First-principles data

formula  method  remark  largest Al-H bond length inside the adsorbate [Å]
AlH₃(N(CH₃)₃) adsorption on Al/Sc-terminated Al₃Sc(111)  rev-vdW-DF2  some starts fell apart, so it may be short-lived  1.76